First-principles data

[hybrid DFT (HSE06)] Pd₄Ag (R3̄m), neutral vacant Pd site (Va_Pd) (next to 12 Pd), 35-atom cell, Pd-rich (remark: doubtful: it includes the strain energy of another functional's geometry): energy of formation = 1.1 eV
[DFT (r2SCAN)] Hf₂TiMo₃N₆ (P1), neutral vacant Hf site (Va_Hf) (site 2 of 2), 36-atom cell, from the pure elements: energy of formation = 3.7 eV
[hybrid DFT (HSE06)] K₂NaRhH₆ (P3̄m1), neutral interstitial K (Kᵢ), 30-atom cell, from the pure elements (remark: doubtful: it includes the strain energy of another functional's geometry): energy of formation = 1.8 eV
[MACE-MPA-0 (machine-learned potential)] Sr2Zn3Ga4Si (P-4m2), neutral Zn vacancy (5-fold site), 30-atom cell, from the pure elements: energy of formation = 0.8 eV
[DFT (PBEsol)] Sr₂Pt₄Zn₃In (P4̄m2), neutral vacant Sr site (Va_Sr), 30-atom cell, from the pure elements: energy of formation = 3.9 eV
[DFT (PBEsol)] CsAgSe₄ (P2₁2₁2₁), neutral vacant Ag site (Va_Ag), 24-atom cell, from the pure elements: energy of formation = 1.0 eV
[PET-OMat-S (machine-learned potential)] RuPtNi₂Al₂ (P4mm), neutral antisite Pt on the Al sublattice (Pt_Al) (8-fold site), 24-atom cell, from the pure elements: energy of formation = 0.8 eV
[hybrid DFT (HSE06)] YMn4Al8 (I4/mmm), neutral Mn vacancy, 26-atom cell, from the pure elements (remark: doubtful: it includes the strain energy of another functional's geometry): energy of formation = 0.4 eV